Computed values

Crystal  Symmetry  Case  Functional  Valence band maximum below the vacuum level [eV]  observed
dilithium metasilicate (Li2SiO3)  Cmc21  (110) slab, slab thickness = 9.3 Å  r²SCAN  6.02  -
(110) ScTaCo2Bi2 surface  Pmn21  slab thickness = 7.7 Å  HSE03+SOC  3.90  -
Pb3S2Se  P21/m  (010) surface, 8.4 Å film  HSE  4.99  -
(110) NaCaP surface  F-43m  slab thickness = 9.5 Å  r²SCAN+D3(BJ)  3.93  -
(0001) rhombohedral indium sesquioxide surface  -  slab thickness = 4.9 Å  WC  5.81  In2O3 (Ia-3): ionisation energy = 8.15 eV
(11-20) CsLiSnCl6 surface  P312  slab thickness = 6.5 Å  HSE  8.29  -
(010) Mg2ZnTe3 surface  Cc  slab thickness = 20.1 Å  GGA-PBEsol  5.66  -
Ba2TiSe4  I4/mmm  (100) surface, 9.8 Å film  r²SCAN+SOC  4.40  -
BeZnSe2  Pmn21  (110) surface, 10.2 Å film  r²SCAN  5.63  -
SnGe2  Imma  (110) surface, 9.9 Å film, hydrogen-capped  HSE  4.93  -
(110) Rb2KRhF6 surface  Fm-3m  slab thickness = 6.3 Å  r²SCAN  4.63  -
(11-20) Cs4HgP2 surface  R-3m  slab thickness = 15.3 Å  vdW-DF3-opt2  2.53  -